gas-phase dissociative ionization e⁻ + HfCpF → HfCp + F⁺ + 2 e⁻ / B2GP-PLYP-D3(BJ)//ωB97X-D3(BJ) (remark: not checked against measurements; spin-contaminated) / thermochemical threshold E_th(0 K) 24.32 eV